First-principles data

With PBEsol, we obtain for In2AlSb3 (Imm2) a volume per atom of 33 Å³/atom.

With HSE06@PBE, we obtain for a sheet of Bi3SbS6 a computed electronic band gap of 1.4 eV.